Simulation summary

| Crystal | Case | Functional | Remark | Result |
|---|---|---|---|---|
| reaction TiCpCl3* + SiCl3* → TiCpCl2* + SiCl4* on Si/Ti-terminated C54-TiSi2(131) (axes a < b < c) | - | r2SCAN+rVV10//rev-vdW-DF2 | this method puts whole depositions too far uphill | energy of reaction with all species adsorbed separately 0.84 eV |
| the gas-phase abstraction NiCl2 + GeH3 → NiCl + GeH3Cl | - | r2SCAN-D4//ωB97X-D3(BJ) | the same calculation in ωB97M-V missed its lab check on activation energies | transition-state enthalpy at 298 K relative to the separated reactants, doublet path, step 1 of 2 -156.3 kJ mol⁻¹ |
| clean platinum (111) surface | ordered monolayer of the carboxylic acid C7HF5O2 (R-COOH → RCOO* + ½ H2, R = pentafluorophenyl) | BEEF-vdW on rev-vdW-DF2 geometries | not checked against measurements; a small difference, which magnifies errors | energy change per molecule added on taking the packing density from 3.00 to 3.75 per nm² (negative if energy is released) -1.5 eV; energy change per molecule added on taking the packing density from 3.75 to 4.28 per nm² (negative if energy is released) 0.1 eV |
| amorphous In-Ga-Zn oxide (In:Ga:Zn = 1:4:1) | O atom (neighbours Ga at 1.87 Å (which has 4 O), Ga at 1.92 Å (4 O), Ga at 1.93 Å (3 O); 2.7 Å from the defect) at an O vacancy holding one H (charge 0; as H on metal; the missing O was bonded to 1 In and 2 Ga; nearest metals Ga at 1.7 Å, In at 2.2 Å, Ga at 2.9 Å, Ga at 3.2 Å and Ga at 3.6 Å) | HSE06 on r2SCAN geometries | a learned potential made the glass; it may ionize in a larger cell; this form is never the stable one in HSE06 | s-like net spin within the atom's PAW radius 0.017 electrons; np↑ − np↓ within the atomic PAW sphere 0.067 electrons |
| hydrolytic cleavage of the tungsten–oxygen bond of the WO3 model compound WO2(OH)-OWO2OH by H3O⁺ in aqueous acid | 4 extra explicit H2O, [etchant] = 1 M, hydrolysis pathway | ωB97M-V/C-PCM//B3LYP-D4 | this method missed its lab check; the vibrations don't confirm a saddle; the metal has fewer neighbors than in many solids, so may react far more easily than its film; the metal may hold too few waters; ωB97M-V's barriers on metals are below measured ones; forms with a further bridge, which can be much lower, were left out | maximum Gibbs energy rise from the reactants or any minimum to a later transition state at 25 °C 50.8 kJ mol⁻¹; base-10 logarithm of the per-bond Eyring rate in s⁻¹ at 25 °C and an etchant concentration of 1 mol L⁻¹ 3.9 |
| clean (101) face of anatase-phase TiO2 | etch step *OH + *OH → *O + H2O(g) (H2O forming from OH and a neighbouring OH; once the site has reacted with 2 HBr), simulation cell of 1.16 nm² | RPBE//r2SCAN+rVV10 | not checked against measurements; the initial surface may have a lower form | forward barrier height ΔE‡ 0.85 eV; energy barrier for the back reaction from the adsorbed product complex 0.47 eV |
| a shorted capacitor of polar (Pca21) Hf0.5Zr0.5O2 (111) between Rh(111) electrodes | 6 cation planes thick, ordered alloy, fcc Rh strained to fit the film, abrupt single-domain model, polarization counted from cubic fluorite, with 1/2 O removed for each outermost cation at its top interface, polarized away from the top interface, at the interface that the polarization points toward | r2SCAN+rVV10 | not checked against measurements | film–electrode spacing, measured from the outermost cations to the first electrode plane 2.72 Å; intralayer buckling of the electrode's 1st layer 0.19 Å; net Bader charge on the half of the electrode adjacent to the interface -1.20 e/nm²; average net Bader charge of the outermost O in the film -1.25 e; maximum protrusion of film oxygen beyond the film's outermost cations 0.76 Å |
| reaction AlI3* → AlI2* + I* on Al-terminated θ-CuAl2(001) precovered with 3.8 (Cp) per nm² | in-plane cell area 1.83 nm² | harmonic transition-state theory on r2SCAN+rVV10//rev-vdW-DF2 | the same calculation in rev-vdW-DF2 missed its lab check on clean surfaces' barriers; the search may have missed a lower arrangement of the layer; no saddle, and the path may rise further; may be too fast, as any rise to the separated fragments isn't counted | log10 of the reactive uptake coefficient at 300 °C, excluding site blocking by the layer -9.3 |